Simulation summary

V3Mo5 (P4/mmm); PET-OMat-S (machine-learned potential); single-crystal elastic constant C44 54.02 GPa; ν$_{VRH}$ 0.351; longitudinal sound speed in the polycrystalline material 6.083 km/s; speed of sound (shear waves, polycrystal) 2.917 km/s; elastic Debye temperature θ$_D$ 397.6 K
Ir$_3$Mn (#10); SevenNet-l3i5 (machine-learned potential); volume per atom 13.9 Å^3/atom
Nb$_4$Zr (#12); HSEsol; wavenumber of the lowest-lying optical phonon at the Brillouin zone centre (negative if imaginary) -44.95 1/cm
Rh2PdAl (P4/mmm); r2SCAN (remark: without LO-TO splitting); top zone-centre optical mode 268 1/cm
LaZn (#166); PBEsol; bulk modulus 54 GPa
AlAs$_3$Bi$_3$In$_5$ (#156), -1% uniaxial deformation along [11-20]; PBEsol; strain energy E$_s$ 0.412 meV/atom; σ$_{uniaxial}$ (tensile > 0) -0.492 GPa
MgAgBi (P63mc); HSE06; volume per atom 24.6 Å^3/atom
Lu$_2$Sn (#194); HSE06; ΔH$_f$ -0.52 eV per atom
Zn4SSe3 (P-4m2); PBEsol; volume per atom 21.6 Å^3/atom
KHS (P21/m), -1.2% biaxial strain in the (001) plane; BEEF-vdW; strain energy E$_s$ 1.028 meV/atom; mean in-plane stress σ$_∥$ (positive = tensile) -0.455 GPa
GeSiSn$_2$ (#115), (001) plane strained biaxially by -1.5%, remaining dimensions unchanged; HSE06; theoretical band gap 0.66 eV
La5YAu4Zn2 (I4mm); PBEsol; bulk modulus 68 GPa